{"formula": "bare MgO(100)", "case": "reaction Mg* + WCl6(g) → [1 W in Mg's place, with 4 Cl adsorbed]* + MgCl2(g) at a top Mg atom (originally bonded to 5 O), 1.41 nm² cell", "xc": "RPBE//r²SCAN+rVV10", "remark": "not checked against measurements", "reaction energy for the conversion step [eV]": -1.19}
{"formula": "bare bixbyite-type Y2O3(111)", "case": "reaction Y* + Al(CH3)3(g) → [1 Al in Y's place]* + Y(CH3)3(g) at a top Y atom (originally bonded to 5 O), 1.94 nm² cell", "xc": "r²SCAN+rVV10", "remark": "not checked against measurements", "reaction energy for the conversion step [eV]": 3.50}
{"formula": "bare amorphous HfO2 surface", "case": "reaction Hf* + MoF6(g) → [1 Mo in Hf's place, with 2 F adsorbed]* + HfF4(g) at a top Hf atom (originally bonded to 5 O), 1.19 nm² cell", "xc": "ωB97M-V//r²SCAN+rVV10", "remark": "not checked against measurements; one patch of a glass that a learned potential made", "reaction energy for the conversion step [eV]": -3.76}
{"formula": "bare bixbyite-type In2O3(111)", "case": "reaction In* + Al(C2H5)3(g) → [1 Al in In's place]* + In(C2H5)3(g) at a top In atom (originally bonded to 5 O), 1.78 nm² cell", "xc": "r²SCAN+rVV10", "remark": "not checked against measurements", "reaction energy for the conversion step [eV]": -1.56}
{"formula": "adsorbate-free β-Ga2O3(010)", "case": "reaction Ga* + TaCl5(g) → [1 Ta in Ga's place, with 2 Cl adsorbed]* + GaCl3(g) at a top Ga atom (originally bonded to 3 O), 1.37 nm² cell", "xc": "RPBE//r²SCAN+rVV10", "remark": "not checked against measurements; the surface is metastable, as it has a lower form", "reaction energy for the conversion step [eV]": -3.98}
{"formula": "bare Cr2O3(01-12)", "case": "reaction Cr* + WF6(g) → [1 W in Cr's place, with 3 F adsorbed]* + CrF3(g) at a top Cr atom (originally bonded to 5 O), 1.32 nm² cell", "xc": "RPBE//r²SCAN+rVV10", "remark": "not checked against measurements", "reaction energy for the conversion step [eV]": 0.32}